crystal	space group	system	method	remark	density of states within about 0.4 eV of the Fermi level [states/eV per atom]
tetragonal Ti$_{6}$CuZn	#123	neutral missing Ti atom (next to 8 Ti and 4 Zn), simulation box of 32 atoms	HSE06	-	0.959
BaCaZn2Sn2	P-3m1	neutral Ba vacancy, 24-atom cell	HSE06	doubtful	0.342